{"compound": "bcc Mo", "system": "+3% [111] uniaxial strain, lateral dimensions fixed", "method": "PET-MAD-S 1.6 (machine-learned potential)", "total energy per atom referenced to zero strain [meV per atom]": 12.75, "uniaxial stress (tension positive) [GPa]": 8.450}